Calculated properties

ωB97M-V//PBE0-D3(BJ) run on gas-phase reaction Ge(OiPr)4 → Ge(OH)(OiPr)3 + propene (remark: not checked against measurements) finished: ΔH_rxn at 298 K = 65.1 kJ/mol, ΔG_r at 298 K and 1 bar = 5 kJ/mol, ΔG_r at 500 K and 1 bar = -38 kJ/mol, ΔG_r at 700 K and 1 bar = -81 kJ/mol